Simulation summary

sodium lutetium tungstate in I-4
functional: r²SCAN
calculated band gap Eg: 4.16 eV